DFT results

La$_6$SnP$_2$Se$_3$ [P$\bar{1}$, #2], neutral $\mathrm{Se_{i}}$, 36-atom supercell, referenced to the pure elements by DFT-HSE06 (remark: doubtful: it includes the strain energy of another functional's geometry) -> ΔE$_f$ 0.02 eV